{"compound": "Mn2FeGeN (111)", "space_group": "P4/mmm", "method": "r2SCAN", "remark": "perhaps lowered by a distortion", "γ_surf [J m⁻²]": 1.26}
{"compound": "RbZn11", "space_group": "I4_1/amd", "method": "r2SCAN", "compression modulus [GPa]": 69}
{"compound": "orthorhombic antiperovskite Sr3SiO (100)", "method": "RPBE", "adsorption energy of atomic carbon at the GGA-RPBE level [eV]": 2.97}
{"compound": "Ba8Zn7Tc(CO3)8F16", "space_group": "P-6", "method": "r2SCAN", "E_form [eV/atom]": -2.51}
{"compound": "Sc2GeO2", "space_group": "I4/mmm", "method": "r2SCAN", "theoretical density [g/cm^3]": 4.08, "formation energy ΔEcp relative to the most competing phases [meV/atom]": 249, "cohesive energy of the solid [eV/atom]": 6.08, "N(EF) [per eV per atom]": 0.24}
{"compound": "MoGe2", "space_group": "P6_222", "method": "r2SCAN", "E_form [eV/atom]": -0.05}
{"compound": "Mo3CoB3 (130)", "space_group": "Cmcm", "method": "BEEF-vdW, on RPBE's structures", "CO adsorption energy (BEEF-vdW) [eV]": -1.88}
{"compound": "Ti2V3C4", "space_group": "C2/m", "system": "interstitial Al", "method": "r2SCAN", "remark": "with one C atom pushed out of its site", "insertion voltage for a single Al atom [V]": -1.53, "excess volume of the cell with one added Al atom over the pristine cell [Å³]": 16.2}
{"compound": "Ta2ReTc", "space_group": "Fm-3m", "system": "(211) surface", "method": "r2SCAN", "γ_surf [J m⁻²]": 3.55}
{"compound": "CaGeSe2", "space_group": "R-3m", "method": "HSE06", "computed direct gap Eg^dir [eV]": 1.94, "computed band gap including spin-orbit coupling [eV]": 1.91}
{"compound": "zinc-blende AlP", "space_group": "F-43m", "experiment": "band gap 2.45 eV (zincblende, 298 K, indirect)", "method": "DD-r2SCANH", "computed band gap Eg [eV]": 2.58}
{"compound": "NaY4Cu3W8O32", "space_group": "C2", "method": "HSE06", "magnetization M [Bohr magnetons per atom]": 0.00}
{"compound": "La2MgMoO6", "space_group": "P-1", "method": "r2SCAN+U", "mean atomic volume [A^3/atom]": 12.7}
{"compound": "CrAl7", "space_group": "Fm-3m", "method": "r2SCAN", "compression modulus [GPa]": 96}
{"compound": "Lu3As2Se", "space_group": "P-3m1", "method": "r2SCAN+rVV10", "modulus of rigidity [GPa]": 62, "Young modulus [GPa]": 151}
{"compound": "Cu2MgSiSe2S2", "space_group": "C2", "method": "HSE06", "computed band gap Eg [eV]": 2.49}
{"compound": "USbAs", "space_group": "P4/nmm", "system": "(001) surface", "method": "r2SCAN", "DFT-r2SCAN CO adsorption energy [eV]": -0.92}
{"compound": "Ti8C5", "space_group": "R-3m", "method": "r2SCAN", "theoretical density [g/cm^3]": 4.58, "formation energy ΔEcp relative to the most competing phases [meV/atom]": 21, "cohesive energy of the solid [eV/atom]": 6.66, "N(EF) [per eV per atom]": 0.34}
{"compound": "Na2O2", "space_group": "P-62m", "experiment": "density 2.6 g/cm³ (hexagonal)", "method": "HSE06", "computed direct gap Eg^dir [eV]": 4.44, "theoretical density [g/cm^3]": 2.63, "formation energy ΔEcp relative to the most competing phases [meV/atom]": -74}
{"compound": "PtSe", "space_group": "P4_2/m", "method": "r2SCAN+rVV10", "elongation of the Wulff polyhedron": 1.06, "Wulff shape flatness": 1, "largest {hkl} Wulff area fraction [%]": 26, "Wulff-averaged surface energy [J m⁻²]": 1.19, "formation energy of a 5 nm nanoparticle [eV/atom]": -0.175, "sphericity of the Wulff shape": 0.96}
{"compound": "HoNiIn", "space_group": "P-62m", "system": "spin polarization neglected", "method": "r2SCAN", "E_form [eV/atom]": -0.57}
{"compound": "GdFe3(BO3)4", "space_group": "P3121", "method": "r2SCAN+U", "compression modulus [GPa]": 161}
{"compound": "Nb3Cr3C", "space_group": "Fd-3m", "method": "r2SCAN", "compression modulus [GPa]": 250}
{"compound": "SrGa2Sb2 (10-17)", "space_group": "R-3m", "method": "r2SCAN", "γ_surf [J m⁻²]": 0.55}
{"compound": "InSiAs", "space_group": "Imm2", "system": "interstitial Pd", "method": "the study of a defect (r2SCAN+rVV10, against HSE06's band edges)", "energy of formation of the defect with the Fermi energy at the gap centre, in the growth limit that favours it [eV]": 1.48, "interstitial formation energy at mid-gap (elemental reference) [eV]": 0.44}
{"compound": "Heusler Fe2MnGe", "method": "r2SCAN", "modulus of rigidity [GPa]": 62, "Young modulus [GPa]": 162}
{"compound": "Ag18In8GaAl9O36", "space_group": "P-3m1", "method": "r2SCANh", "mean atomic volume [A^3/atom]": 12.6}
{"compound": "Ti2S", "space_group": "Pnnm", "experiment": "Ti2S (η): linear thermal expansion coefficient 10.5 10⁻⁶/K (293 K)", "method": "a learned potential, quasi-harmonic to first order, on a structure that the potential relaxed and DFT didn't", "αc (300 K, MLIP) [×10⁻⁶ K⁻¹]": 9.5}
{"compound": "ErFe3Ge2", "space_group": "P6/mmm", "method": "r2SCAN", "remark": "4f moments left out", "magnetization M [Bohr magnetons per atom]": 0.00}
{"compound": "Er2SnI2", "space_group": "R-3m", "method": "HSE06+D3", "mean atomic volume [A^3/atom]": 32.5}
{"compound": "PtGaGe", "space_group": "F-43m", "system": "(111) surface", "method": "RPBE", "remark": "on the Ga side of (111), next to Ga, at a higher saddle than the lowest, with the bond at 1.36 Å", "transition-state energy ETS for dissociative adsorption of O2 with the RPBE functional [eV]": -0.06}
{"compound": "Cd(HF2)2", "space_group": "Fddd", "method": "HSE06", "computed direct gap Eg^dir [eV]": 7.32, "computed band gap including spin-orbit coupling [eV]": 7.19}